Calculations on the (110) surface of AuO [I41/a] (9.6 Å film) with WC (remark: doubtful: it includes the strain energy of another functional's geometry) yield a surface energy of 1.0 J/m2.

Calculations on Tl2LaNaI6 [R3, No. 146] with Hartree-Fock yield an elastic constant C13 of 4.59 GPa, an elastic constant C33 of 10.27 GPa, an elastic constant C44 of 2.83 GPa and a Poisson's ratio (Hill average) of 0.329.

With MVS, we obtain for the (11-20) surface of CaCu3 [R-3m] (8.2 Å film) (remark: doubtful) a density of states within about 0.2 eV of the Fermi level of 0.463 states/eV per atom.

With HSE, we obtain for the (100) surface plane of beta-MoGe2 (slab thickness = 4.9 Å) a work function of 4.8 eV.

Calculations on Au2InSb [P4/mmm, No. 123] with GGA-PBEsol yield a density of states within about 0.2 eV of the Fermi level of 0.394 states/eV per atom and a mean Fermi velocity of 10.64 10⁵ m/s.

Calculations on Pt3Mo [P6_3/mmc, No. 194] with MACE-MPA-0 (machine-learned potential) yield a bulk modulus of 269 GPa.

Calculations on Nb at the Ta position in AlPt9Ta2 [P4/mmm, No. 123] (1-in-4 replacement) with PET-OMat-S (machine-learned potential) yield a substitution energy of 0.3 eV.

With HSE, we obtain for GaAuAgTi [P4/nmm, No. 129] a net moment of 0.3 μB/atom.